Simulation summary

BaSrGa₄O₈ (P-31m) by r²SCAN => elastic stiffness C11 168 GPa, elastic stiffness C12 98.8 GPa, elastic stiffness C13 60.5 GPa, elastic stiffness C33 147 GPa, elastic stiffness C44 43.3 GPa, elastic stiffness C15 -0.1 GPa
Sr₂RhIr₃Ge₄ (P-4m2) by r²SCAN => nearest-neighbour bond length d(Ir–Ge) 2.50 Å, nearest-neighbour bond length d(Rh–Ge) 2.50 Å, nearest-neighbour bond length d(Sr–Ir) 3.29 Å